* Mg1 Mn1 O8 Rh4 in F4̄3m: DFT (r2SCAN) (remark: doubtful: it includes the strain energy of another functional's geometry) ΔE_mix vs. Fd3̄m MgRh₂O₄ and Fd3̄m MnRh₂O₄ 0.441 meV/atom